First-principles data

compound  space group  case  method  result
B2 PtAl  Pm-3m  -  MS1  density of states within about 0.2 eV of the Fermi level 0.330 states/eV per atom; mean Fermi velocity 9.484 10⁵ m/s
Nb2MoZn  P4/mmm  -2.25% uniaxial strain along [110]  PBEsol+SOC  density of states within about 0.2 eV of the Fermi level 0.491 states/eV per atom